HSE06+SOC run on Sb2OSe2 (space group No. 12), n-type conduction finished: Seebeck coefficient at 900 K (doping 1e+18 per cm³) = -634 μV/K, Seebeck coefficient at 900 K (doping 1e+19 per cm³) = -438 μV/K, Seebeck coefficient at 900 K (doping 1e+20 per cm³) = -239 μV/K, Seebeck coefficient at 900 K (doping 1e+21 per cm³) = -46 μV/K
HSE06+SOC run on Suzuki-type Li6MgBr8, n-type conduction finished: Seebeck coefficient at 900 K (doping 1e+18 per cm³) = -496 μV/K, Seebeck coefficient at 900 K (doping 1e+19 per cm³) = -300 μV/K, Seebeck coefficient at 900 K (doping 1e+20 per cm³) = -127 μV/K